Computed values

Q: What does r2SCAN+U give for triclinic MnO4Ta (space group P-1, No. 2)?
A: The maximum integrated spin magnetization within an atomic sphere is 3.33 μB.

Q: What does r²SCAN give for orthorhombic Au4Ca3In4 (space group Immm, No. 71)?
A: The Ca 3d PDOS at E_F (states/eV/Ca atom) is 0.39, the Au 5d PDOS at E_F (states/eV/Au atom) is 0.060, the In 5s PDOS at E_F (states/eV/In atom) is 0.062 and the In 5p PDOS at E_F (states/eV/In atom) is 0.47.

Task: estimate the r2SCAN+U+rVV10 result for monoclinic Cl6CrCsRb2 (space group P21/c, No. 14).
Answer: magnetization M 0.30 Bohr magnetons per atom

Task: estimate the HSE06 result for monoclinic Ba2NdO6U (space group C2/m, No. 12) (remark: 4f levels left out).
Answer: calculated bandgap 3.90 eV

Task: estimate the r²SCAN result for tetragonal In2Zn (space group I4/mcm, No. 140).
Answer: interband imaginary permittivity ε″ at 3 eV 4.5 and interband imaginary permittivity ε″ at 5 eV 0.92

Task: estimate the r²SCAN result for monoclinic Ag3AuZn (space group C2/m, No. 12).
Answer: Fermi-level density of states 0.25 per eV per atom

Task: estimate the r²SCAN result for hexagonal Ag3Pd3Sc2 (space group P63/mmc, No. 194).
Answer: interband imaginary permittivity ε″ at 3 eV 14 and interband imaginary permittivity ε″ at 5 eV 5.6

Q: What does r2SCAN+U give for SrCu3Cr4O12 (space group Im-3)?
A: The magnetization M is 0.00 Bohr magnetons per atom.